{"formula": "monoclinic RbAuSe3", "sg": "C2/c, #15", "xc": "r2SCAN+rVV10", "avg. Bader charge (Rb) [e]": 0.83, "avg. Bader charge (Au) [e]": -0.06, "avg. Bader charge (Se) [e]": -0.25}
{"formula": "monoclinic La2Ru2Zn", "sg": "C2/c, #15", "xc": "r²SCAN", "avg. Bader charge (La) [e]": 1.15, "avg. Bader charge (Ru) [e]": -1.07, "avg. Bader charge (Zn) [e]": -0.15}
{"formula": "Ba2PbIrO6", "sg": "C2/m", "xc": "r²SCAN", "avg. Bader charge (Ba) [e]": 1.60, "avg. Bader charge (Pb) [e]": 1.43, "avg. Bader charge (Ir) [e]": 2.24, "avg. Bader charge (O) [e]": -1.15}
{"formula": "CaNiGe", "sg": "I41md", "xc": "r²SCAN", "avg. Bader charge (Ca) [e]": 1.40, "avg. Bader charge (Ni) [e]": -0.64, "avg. Bader charge (Ge) [e]": -0.76}